Computed values

crystal	space group	case	method	remark	result
MgCdZn2TeSe3	No. 6	-	HSE06	-	formation energy -0.9 eV/atom
La2CoNiO5	P-1	-	r2SCAN	-	total magnetic moment per atom 0.3 μB/atom
C15 LaRh2	-	Rh-site Ni (NiRh), 1 of 16 replaced	PBEsol	doubtful: the average over energy may be far from the value at the Fermi level itself, and can even change the other way	electronic density of states near the Fermi level (within about 0.4 eV) 0.627 states/eV per atom
TeI4	No. 2	I-site Se (SeI) (1-fold site), 1 of 24 replaced	LDA	doubtful: it includes the strain energy of another functional's geometry	substitutional energy 1.8 eV
Pb2HgS3 (010) surface	No. 12	14.8 Å slab	PBEsol	-	electron affinity 4.2 eV
Ca4LaY3Te8	R-3m	Se substituting for Te (next to 3 Ca, 1 La and 2 Y), 1 in 16	LDA	-	electronic density of states near the Fermi level (within about 0.4 eV) 0.428 states/eV per atom
V2MoAu	No. 123	neutral vanadium on the Au site, supercell of 32 atoms	HISS	doubtful: the cells may be in different spin or electronic states, so their differences needn't come from the stated change	electronic density of states near the Fermi level (within about 0.4 eV) 0.728 states/eV per atom
HfZrS2Se2	-	ultrathin sheet	SOGGA	-	electron affinity 5.1 eV
BaNi3 (11-20) surface	No. 166	12.2 Å slab	BEEF-vdW	-	calculated band gap Eg 0.0 eV
Cd3ZnS4	No. 38	-	HSE06	-	calculated largest gap near EF 2.238 eV; calculated electronic gap between occupied and empty levels 2.238 eV
ZrCuSn (11-20) surface	No. 186	8.8 Å slab	r2SCAN+D3(BJ)-ATM	-	calculated band gap Eg 0.0 eV
In2Ga6P3As5	No. 1	neutral As on the Ga site (AsGa) (site 4 of 6), 32-atom cell, μi = μi(pure element)	r2SCAN	-	formation energy 2.5 eV
Cs2ThI6	P-3m1	-	HSE06	-	volume 51 Å3/atom
Sc2ZnN	Cmcm	(001) surface, 8.8 Å film	HSE06	doubtful: it includes the strain energy of another functional's geometry	surface energy σ 1.4 J m⁻²
NbMoS2Se2	No. 12	ultrathin sheet, 2L	HSE06+D3(BJ)	-	work function φ 6.0 eV
MnCr2O8	No. 147	-	rVV10	-	formation energy -1.8 eV/atom